{"formula": "Ag3Mg4", "sg": "R-3", "case": "neutral Ag_{Mg} (next to 6 Ag and 2 Mg), 28-atom cell", "xc": "r²SCAN", "remark": "doubtful", "density of states within about 0.4 eV of the Fermi level [states/eV per atom]": 0.297}
{"formula": "HfRh2Zn", "sg": "Fm-3m", "xc": "r²SCAN", "density of states within about 0.4 eV of the Fermi level [states/eV per atom]": 0.244}
{"formula": "ordered Zr0.5Ti0.5Se2", "sg": "P2/m", "case": "Hf_{Zr}, 1 in 4", "xc": "vdW-DF", "density of states within about 0.4 eV of the Fermi level [states/eV per atom]": 0.258}
{"formula": "Ag3Cu4", "sg": "I4/mmm", "case": "Cd_{Ag} (12-fold site), 1 in 15", "xc": "PBEsol", "density of states within about 0.4 eV of the Fermi level [states/eV per atom]": 0.287}